Simulation summary

ordered Ta₀.₈Nb₀.₂C in P6̄m2 by DFT (PBEsol) => density of states within about 0.2 eV of the Fermi level 0.786 states/eV per atom, shear modulus (Hill average) 137.9 GPa, Young's modulus (Hill average) 359.6 GPa, elastic constant C11 521.0 GPa, elastic constant C12 182.9 GPa, elastic constant C13 150.5 GPa
Nb2CN in P4/mmm by optB88-vdW => density of states within about 0.2 eV of the Fermi level 0.445 states/eV per atom, mean Fermi velocity 7.748 10⁵ m/s
CdPbTe2 in P4/mmm, at 4 GPa by WC => density of states within about 0.2 eV of the Fermi level 0.237 states/eV per atom, mean Fermi velocity 5.259 10⁵ m/s
GeSiCSn in Pmm2, P = 1.5 GPa by revPBE => density of states within about 0.2 eV of the Fermi level 0.249 states/eV per atom, mean Fermi velocity 8.771 10⁵ m/s
AgIn₃ in P6̄m2 by DFT (PBEsol) => density of states within about 0.2 eV of the Fermi level 0.432 states/eV per atom, mean Fermi velocity 9.866 10⁵ m/s
VSe₂ (vanadium diselenide) in P3̄m1 by LDA (VWN) => density of states within about 0.2 eV of the Fermi level 0.792 states/eV per atom, mean Fermi velocity 3.091 10⁵ m/s, largest spin moment on one atom 0.000 μB
Ge2VSbTe5 in P3m1, -0.8% biaxial strain in the (0001) plane by revPBE => density of states within about 0.2 eV of the Fermi level 0.437 states/eV per atom, spin polarisation near the Fermi level 89.83 %, largest spin moment on one atom 2.152 μB
AuGaSTe in R3m by r²SCAN+rVV10 => density of states within about 0.2 eV of the Fermi level 0.091 states/eV per atom
Sr₂ZrTaO₆ in P4/mmm, constrained to the Sr₂ZrVO₆ lattice by DFT (PBE) => density of states within about 0.2 eV of the Fermi level 0.159 states/eV per atom
Hf2RuNb2N5 in R3m, on the lattice of Hf2ZrNb2N5 by DFT (r2SCAN) (remark: doubtful) => density of states within about 0.2 eV of the Fermi level 0.305 states/eV per atom
NaCl-type scandium bismuthide by DFT (PBE) => density of states within about 0.2 eV of the Fermi level 0.199 states/eV per atom, mean Fermi velocity 6.032 10⁵ m/s, shear modulus (Hill average) 30.69 GPa, Young's modulus (Hill average) 78.42 GPa, elastic constant C11 132.4 GPa, elastic constant C12 22.00 GPa
InB₄AsSb₄ in R3m by AM05 => density of states within about 0.2 eV of the Fermi level 0.231 states/eV per atom
WV₃Si₂Ge₂ in Pm, sheared by +1.5% between the [010] and [100] axes by DFT (PBEsol) => density of states within about 0.2 eV of the Fermi level 0.659 states/eV per atom, energy relative to the unstrained cell 0.026 meV/atom, shear stress 0.077 GPa
ScTaSbP in P-6m2, +1.2% uniaxial strain along [1-100] by DFT (PBEsol) => density of states within about 0.2 eV of the Fermi level 0.396 states/eV per atom, energy relative to the unstrained cell 0.824 meV/atom, uniaxial stress, positive in tension 1.177 GPa
VFe₂Co in P4/mmm, ε_[100] = -1.5%, uniaxial by DFT (LDA) (remark: doubtful) => density of states within about 0.2 eV of the Fermi level 1.063 states/eV per atom, mean Fermi velocity 2.053 10⁵ m/s, spin polarisation near the Fermi level -63.92 %, largest spin moment on one atom 1.644 μB
RuCoCuAl in F4̄3m by DFT (LDA) => density of states within about 0.2 eV of the Fermi level 1.229 states/eV per atom, mean Fermi velocity 2.679 10⁵ m/s, spin polarisation near the Fermi level -36.15 %, largest spin moment on one atom 0.878 μB
Pb₂RuSnO₆ in P4/mmm, P = 15 GPa by DFT (PBE) (remark: doubtful) => density of states within about 0.2 eV of the Fermi level 0.345 states/eV per atom, largest spin moment on one atom 0.735 μB
AlCu in R-3m, -1.2% uniaxial strain along [0001] by rVV10 => density of states within about 0.2 eV of the Fermi level 0.316 states/eV per atom, mean Fermi velocity 9.866 10⁵ m/s, energy relative to the unstrained cell 1.261 meV/atom
VNb₂CN₂ in P3m1, constrained to the VW₂CN₂ lattice by DFT (LDA) => density of states within about 0.2 eV of the Fermi level 0.453 states/eV per atom
VW₃MoC₄N in Cm, ε_[100] = +2.25%, uniaxial by DFT (LDA) => density of states within about 0.2 eV of the Fermi level 0.171 states/eV per atom
SiC in P-6m2 by DFT (LDA) => density of states within about 0.2 eV of the Fermi level 0.287 states/eV per atom, mean Fermi velocity 10.82 10⁵ m/s
ordered Hf₀.₇₅Ti₀.₂₅B in Cmmm by optB86b-vdW => density of states within about 0.2 eV of the Fermi level 0.530 states/eV per atom
WCrB8 in C2/m by PW91 => density of states within about 0.2 eV of the Fermi level 0.110 states/eV per atom
antiperovskite Fe₃PdN, +1.5% isotropic strain within the (001) plane by TPSS => density of states within about 0.2 eV of the Fermi level 0.759 states/eV per atom, spin polarisation near the Fermi level -66.81 %, largest spin moment on one atom 2.645 μB
Hg₂AsBr in P3m1 by DFT (PBEsol) => density of states within about 0.2 eV of the Fermi level 0.143 states/eV per atom
HfNbN₂ in P6̄m2 by DFT (PBE) => density of states within about 0.2 eV of the Fermi level 0.341 states/eV per atom, mean Fermi velocity 4.659 10⁵ m/s
PVS₂Se₂ in P3m1 by DFT (LDA) => density of states within about 0.2 eV of the Fermi level 0.614 states/eV per atom, spin polarisation near the Fermi level -1.08 %, largest spin moment on one atom 0.347 μB
AuInSSe in P3m1 by PBE+D3 (remark: doubtful: the k-mesh, or the interpolation on it, may be too coarse) => density of states within about 0.2 eV of the Fermi level 0.225 states/eV per atom
PbSn in R3̄m by DFT (LDA) => density of states within about 0.2 eV of the Fermi level 0.499 states/eV per atom, mean Fermi velocity 13.74 10⁵ m/s, energy relative to the P2/c structure -21.36 meV/atom
CaCdSn₂ in P4/mmm by DFT (PBEsol) => density of states within about 0.2 eV of the Fermi level 0.454 states/eV per atom
ZrHfCN in P4/mmm by DFT (PBEsol) => density of states within about 0.2 eV of the Fermi level 0.233 states/eV per atom, mean Fermi velocity 8.537 10⁵ m/s, shear modulus (Hill average) 195.7 GPa, Young's modulus (Hill average) 470.8 GPa, elastic constant C11 518.4 GPa, elastic constant C12 168.8 GPa
V₆GaSi in Pm3̄, +1.5% isotropic strain within the (001) plane by DFT (PBE) => density of states within about 0.2 eV of the Fermi level 1.631 states/eV per atom, largest spin moment on one atom 0.000 μB, energy relative to the unstrained cell 4.822 meV/atom, mean in-plane stress, positive in tension 3.532 GPa